Calculated properties

crystal & case & theory & remark & result \\
\hline
HfO$_{2}$/SiO$_{2}$ (IL)/Si(001) & O atom (bonded to 2 Si at 1.59 to 1.67 Å with an angle of 138°; 1.6 Å from the defect's centre; 0.1 Å into the Si from the Si/SiO2 interface at the channel's lower face) at a Si dangling bond (backed by two Si and one O) (charge +1; 1.0 Å into the Si from the Si/SiO2 interface at the channel's lower face) in a stack & HSE06 ΔSCF & atoms' shifts narrowly missed their lab check; one small model of the interface & XPS binding-energy shift of O 1s from the same atom's defect-free value 0.72 eV \\
NH$_{2}$/NH$_{3}$-terminated AlN(0001), with NH$_{2}$ on 3/4 and NH$_{3}$ on 1/4 of the topmost Al atoms & Hf(NO3)4 adsorbed, A = 1.00 nm² per cell & r2SCAN+rVV10 & the adsorbed molecule has a nearly broken bond; the polar slab has an unscreened field & change in the surface-normal dipole moment per cell on adsorption, positive if its positive end is on the vacuum side -1.77 e Å; ΔZPE for adsorption 0.12 eV; entropy change on adsorption (harmonic approximation, 250 °C, 1 bar) -230 J/(mol K) \\